Compound & Space group & Case & Theory & Result \\
\hline
CaAuAs & P-6m2 & - & r2SCAN+rVV10+SOC & density of states within about 0.2 eV of the Fermi level 0.243 states/eV per atom; mean Fermi velocity 4.420 10⁵ m/s \\
Sr2CaMg3 & P4/mmm & - & DFT-LDA & density of states within about 0.2 eV of the Fermi level 0.889 states/eV per atom \\
Y8IrZn2 & C2/m & (110) surface, 4.8 Å film & r2SCAN meta-GGA & density of states within about 0.2 eV of the Fermi level 1.064 states/eV per atom \\
Nb2W5(0001) slab & R-3m & film 19.3 angstroms in thickness & r2SCAN+SOC & density of states within about 0.2 eV of the Fermi level 0.595 states/eV per atom \\
Y5Te(110) slab & P4/mmm & film 13.4 angstroms in thickness & HISS & density of states within about 0.2 eV of the Fermi level 1.093 states/eV per atom \\
Au2GeBi2(010) slab & P-1 & film 12.0 angstroms in thickness & DFT-LDA & density of states within about 0.2 eV of the Fermi level 0.452 states/eV per atom \\
YCuBC(100) slab & P4/nmm & film 7.1 angstroms in thickness & OFR2 & density of states within about 0.2 eV of the Fermi level 0.410 states/eV per atom \\
Mn4RhCo3(100) slab & I4/mmm & film 10.1 angstroms in thickness & r2SCAN+rVV10 & density of states within about 0.2 eV of the Fermi level 0.705 states/eV per atom; spin polarisation near the Fermi level 52.02 %; largest spin moment on one atom 3.782 μB \\